First-principles data

## PdTa2Te6 (C2/m), neutral antisite Pd on the Te sublattice (Pd_Te) (site 3 of 3), 27-atom supercell
optB88-vdW results
density of states N(E) averaged over approximately EF ± 0.4 eV: 0.350 states/eV per atom

## NbMo3S4Se4 (P-6m2)
GFN1-xTB (tight binding) results
remark: doubtful: it relaxed to a cell whose proportions differ from the given one's by over 8%
density of states N(E) averaged over approximately EF ± 0.4 eV: 0.360 states/eV per atom

## In6GaBi (P4/mmm)
MS0 results
density of states N(E) averaged over approximately EF ± 0.4 eV: 0.446 states/eV per atom

## Pr3Tl (Pm-3m), neutral Tl vacancy (V_Tl), 32-atom supercell
HSE06 hybrid DFT results
density of states N(E) averaged over approximately EF ± 0.4 eV: 0.778 states/eV per atom
DOS spin polarization near EF: 16.52 %
largest on-site spin moment: 2.416 μ_B